First-principles data

Task: estimate the r2SCAN+rVV10 result for monoclinic PSeCl (C2/m, no. 12).
Answer: formation energy -0.37 eV per atom

Q: What does r2SCAN+rVV10 give for orthorhombic Sr2GaBiSb (Pmmn, no. 59)?
A: The Sr 4d contribution to N(EF) in states per eV per Sr atom is 0.28, the Ga 4s contribution to N(EF) in states per eV per Ga atom is 0.077, the Ga 4p contribution to N(EF) in states per eV per Ga atom is 0.67, the Bi 6s contribution to N(EF) in states per eV per Bi atom is 0.027, the Bi 6p contribution to N(EF) in states per eV per Bi atom is 0.20 and the Sb 5s contribution to N(EF) in states per eV per Sb atom is 0.003.

Q: What does r²SCAN give for tetragonal CaPtZnGe2 (I-4m2, no. 119)?
A: The Ge 4p orbital occupancy per atom is 3.5 and the occupied Ge 4p band center relative to the Fermi level is -3.45 eV.

Q: What does r2SCAN+rVV10 give for C7H7CaNO6 (C2/c)?
A: The C46 is -0.6 GPa.

Task: estimate the r²SCAN result for tetragonal LaCu2SiP (I4mm, no. 107).
Answer: unscreened plasma energy of the conduction electrons 3.48 eV, smallest principal Drude plasma energy ħω_p 2.89 eV, lowest-energy plasmon 15.01 eV, fraction of incident sunlight absorbed by an opaque specimen 50 %, luminous transmittance of a 10 nm thick film 25 % and width of the hyperbolic region 0.00 eV

Q: What does r2SCAN with spin–orbit coupling give for LiIrTl2H6 (P-3m1)?
A: The valence-band spin splitting Δv is 0.00 meV, the spin-splitting parameter α of the valence band is 0.00 eV Å, the spin splitting of the conduction band is 0.00 meV and the SOC-induced spin-splitting parameter α (conduction band) is 0.00 eV Å.

Q: What does r²SCAN give for monoclinic Ti3Ni2Si4 (C2/m, no. 12)?
A: The C11 is 231 GPa, the C12 is 150 GPa, the C13 is 109 GPa, the C22 is 301 GPa, the C23 is 109 GPa and the C33 is 274 GPa.

Task: estimate the r²SCAN result for hexagonal YZr5Al3 (P6_3/mcm, no. 193).
Answer: imaginary dielectric function ε2 (interband only) at 0.5 eV 40, imaginary dielectric function ε2 (interband only) at 0.75 eV 19, imaginary dielectric function ε2 (interband only) at 1 eV 21, imaginary dielectric function ε2 (interband only) at 1.25 eV 27, imaginary dielectric function ε2 (interband only) at 1.5 eV 24 and imaginary dielectric function ε2 (interband only) at 2 eV 19